Within r2SCAN ΔSCF on r2SCAN+rVV10 geometries, a surface Pt atom (bonded to 9 Pt, and to Cl of the adsorbate; level with the adsorbate-free surface's top heavy atom; one of 6 alike) beside the adsorbed product of the step TiCl3* → TiCl2* + Cl* (earlier: TiCl4 dissociates at its bond to Cl) on pristine Pt(111) (θ = 0.94 nm⁻²) (remark: its lab check passed, but had no case like this; the program warned about the relaxation's electronic state; the product may have lower forms) is found to have a core-level Pt 4f7/2 binding energy (from the Fermi level, calibrated to one measured line) of 70.97 eV, a core-level Pt 4f7/2 binding-energy shift (relative to the substrate's own line) of -0.09 eV, an initial-state part of the Pt 4f7/2 shift (relative to the substrate's own line) of -0.20 eV and a final-state (screening) part of the Pt 4f7/2 shift (relative to the substrate's own line) of 0.11 eV.
H3PO4-mediated Si–O bond scission in the SiO2 model cluster Si(OSiH3)F2-OSiH3 in water (extra explicit waters: 3, etchant: 1 M, mechanism: associative) was studied in LC-ωPBE-D3(BJ)/SMD//B3LYP-D4 (remark: this method missed its lab check), where its Gibbs energy of the first intermediate relative to the separated reactants (adduct, 25 °C) equals 26.3 kJ/mol, its Gibbs energy of the second transition state relative to the separated reactants (H transfer, 25 °C) equals 46.7 kJ/mol, its Gibbs energy of the second intermediate relative to the separated reactants (adduct, 25 °C) equals 48.1 kJ/mol and its Gibbs energy of the third intermediate relative to the separated reactants (adduct, 25 °C) equals 54.1 kJ/mol.
silicon (space group Fd-3m) substitutionally doped with oxygen to 7.7×10²⁰ atoms/cm³ (1.56 atomic percent) (periodically repeated neutral impurities of C2v symmetry, r2SCAN lattice of the pure host, spin-orbit coupling not included) was studied in HSE06 on r2SCAN geometries (remark: not checked against measurements), where its shift on doping of the lowest level into which the conduction band edge splits equals 0.026 eV, its spectral weight of the lowest level into which the conduction band edge splits equals 86 %, its shift on doping of the second-lowest level into which the conduction band edge splits equals 0.180 eV and its spectral weight of the second-lowest level into which the conduction band edge splits equals 9 %.
an Al vacancy near the interface of pseudomorphic Al0.25Ga0.75N on GaN(0001) (1.0 Å into the Al0.25Ga0.75N from interface 2, the N face, (000-1), of GaN against Al0.25Ga0.75N, at a site bonded to 4 N) was studied in TASK (remark: one site in one model; the same calculation in HSE06 missed its lab check), where its transition level above valence band of GaN (0/-1) equals 0.89 eV, its transition level above valence band of GaN (-1/-2) equals 1.26 eV and its transition level above valence band of GaN (-2/-3) equals 1.69 eV.
Ni substituting for Al at the Σ3 (112)[1-10] symmetric tilt grain boundary in L1_2 Al3Sc (Γ = 1/1.64 atoms/nm²) was studied in RPBE (remark: not checked against measurements; the cut leaves faces that lie above the crystal's plain ones), where its Rice-Wang change in the work of separation per solute atom (negative if embrittling) (solute at its most stable site on either fracture surface) equals -0.26 eV.
Within LAK on r2SCAN geometries, an O atom (bonded to 1 In and 2 Ga; 3.48 Å from the defect) at interstitial H (charge +1; as a hydroxyl; nearest metals In at 2.5 Å, In at 2.6 Å, Ga at 2.9 Å, In at 3.2 Å and In at 3.5 Å) in amorphous InGaZnO4 of low density (5.53 g/cm³) (remark: such values missed their lab check; a learned potential made the glass) is found to have a quadrupole coupling C_Q of ¹⁷O of 5.08 MHz.
Yttrium on the lanthanum site complexed with interstitial oxygen (Y_La–O_i) in hexagonal La2O3 [P-3m1] (charge -1, spin 1/2, about Cs symmetry, nucleus: La with 8 O at 2.37 to 3.21 Å, 2.39 Å from the atom with the most spin, mean of 2 alike) was studied in HSE (remark: this charge is never the stable one; the isotropic part lacks core polarization), where its isotropic ¹³⁹La hyperfine coupling a equals -17.6 MHz and its axial ¹³⁹La hyperfine coupling b (A∥ = a + 2b) equals -1.19 MHz.
CH2CHCH2(ads) on (Al,Ir)-terminated IrAl(110) with Al(CH3)(ads) already present at 5.9 nm⁻² (in-plane cell area 1.02 nm²) was studied in RPBE//rev-vdW-DF2 (remark: the same calculation in rev-vdW-DF2 missed its lab check on clean surfaces; it binds differently on the clean surface), where its change in adsorption energy from the clean surface (positive if weaker) equals 1.62 eV.
Within r2SCAN+rVV10, the removal of one surface atom as SiCl2(g) on initially bare Si(111), with adatoms and rest atoms (2×2), after adsorbing 15.6 Cl per nm² (1.53 nm² cell) (remark: not checked against measurements; a rebuilt layer, which a real surface needn't reach; an upper bound) is found to have a removal energy (at the easiest site found, with any ligands taken from the surface) of 1.62 eV.
gaseous ZnEt(OMe) (name: ethyl(methoxo)zinc) was studied in G0W0@ωB97X-D3(BJ)//ωB97X-D3(BJ) (remark: not checked against measurements), where its binding energy of occupied level 8 (counted from the highest, with levels of like energy grouped) equals 14.9 eV, its binding energy of occupied level 9 (counted from the highest, with levels of like energy grouped) equals 15.2 eV, its binding energy of occupied level 10 (counted from the highest, with levels of like energy grouped) equals 17.0 eV, its binding energy of occupied level 11 (counted from the highest, with levels of like energy grouped) equals 17.1 eV, its binding energy of occupied level 12 (counted from the highest, with levels of like energy grouped) equals 17.1 eV and its binding energy of occupied level 13 (counted from the highest, with levels of like energy grouped) equals 20.2 eV.
Within rev-vdW-DF2, AlH3(N(CH3)3) adsorbed on Al-terminated RuAl(100) precovered with 2.5 Me-amd per nm² (1.61 nm² cell, Me-amd: N,N'-dimethylacetamidinate) is found to have a net Bader charge on the adsorbate of -0.70 e, a work function change on adsorption of -0.24 eV and a highest harmonic wavenumber of the adsorbate of 3061 cm-1.
Within LAK on r2SCAN geometries, a Ga atom (neighbours O at 1.78, 1.80 and 1.81 Å; nearest metal Zn at 2.87 Å; 1.88 Å from the defect) at an O vacancy (charge +2; the missing O was bonded to 2 Ga and 1 Zn; nearest metals Ga at 1.9 Å, Zn at 2.2 Å, Zn at 3.3 Å, Zn at 3.5 Å and Zn at 3.5 Å) in amorphous gallium-zinc oxide (1:5 Ga:Zn) (remark: such values missed their lab check; a learned potential made the glass; includes a lasting rearrangement of the glass) is found to have a quadrupole coupling C_Q of ⁷¹Ga of 60.9 MHz and a field-gradient asymmetry η of 0.13.